Calculated properties

DFT (LDA) predicts that matlockite (PbFCl) has a conduction-band effective mass of 0.44 m_0.
TASK predicts that ordered WS₀.₅Se₁.₅ [P2/m] (+2% (001) biaxial strain) has a calculated minimum direct energy gap of 1.567 eV.
PET-OMAD-S (machine-learned potential) predicts that RuSi [P2₁3] (in the CoSi lattice) (remark: without LO-TO splitting) has a highest-frequency Γ mode without LO–TO splitting of 561 cm-1.
PET-OMat-S (machine-learned potential) predicts that Li₂TlPb [Fm-3m] has a longitudinal wave velocity of the polycrystalline aggregate of 2.494 km s⁻¹, a vt (polycrystal) of 1.346 km s⁻¹ and a Debye temperature from elastic constants of 159.9 K.